First-principles data

Pd5Sn in Cmme; DFT (r2SCAN); perceptual lightness L* 83; a* (CIELAB colour) 0.00; b* value 4; metric chroma C*ab 4
Hf4Ir3Zn in I4/mmm; DFT (r2SCAN); interband contribution to ε2 at 3 eV 11; interband contribution to ε2 at 5 eV 14